Calculated properties

HSE06 ΔSCF on r2SCAN+rVV10 geometries gives a C atom (bonded to 3 H and Si; C-Si 1.86 Å; one of 2 alike) of intact adsorbed SiMe3(NMe2) on dried amorphous SiO2, with strained, exposed Si and 1.4 free OH per nm² (coverage 0.69 per nm²) (remark: its lab check passed, but had no case like this; one small patch, and a learned potential made the glass; the surface is metastable, as it has a lower form) an E$_{B}$(C 1s) (adsorbate-free surface E$_{vac}$ = 0, calibrated to one experimental line) of 290.50 eV.